C8H6Se2 (P21/c) by PET-OMat-S+D3(BJ) (machine-learned potential) (remark: without LO-TO splitting) -> top optical phonon 3170 cm-1
Ti2Fe2Ir2SnAl (P-4m2), -3% uniaxial strain along [110] by SCAN+rVV10 -> density of states within about 0.2 eV of the Fermi level 0.215 states/eV per atom, spin polarisation near the Fermi level 90.18 %, largest spin moment on one atom 0.884 μB
elpasolite Cs2NaYBr6, +0.8% biaxial strain in the (001) plane by BLYP (remark: doubtful) -> hole mass (harmonic mean over directions) 1.579 m_e
Mn3FeCo2Ni6 (Pmm2) by PET-OMat-S (machine-learned potential) -> volume 11.4 Å³/atom